r2SCAN+rVV10, from the Fermi surface predicts that CsCl-type LiMg has a mean plasma frequency of 7.28 eV. r2SCAN, from the Fermi surface gives cubic Zr$_{4}$Rh$_{2}$N (Fd$\bar{3}$m) a mean plasma frequency of 1.95 eV.